| Crystal | System | Method | Remark | n-SBH shift relative to the undoped interface [eV] |
|---|---|---|---|---|
| Te in place of Si at the interface of C49-TiSi2(021) on Si(110) | 1.19×10¹⁴ per cm² | DFT (r2SCAN) | an idealized interface; this method failed its lab check | -0.25 |
| substitutional S on the As site at the TiN(001)/In₀.₅Ga₀.₅As(001) interface | areal density 0.72 × 10¹⁴ cm⁻² | DFT (r2SCAN) | the Fermi level reaches a band edge; an idealized interface; this method failed its lab check on Si and Ge | 0.15 |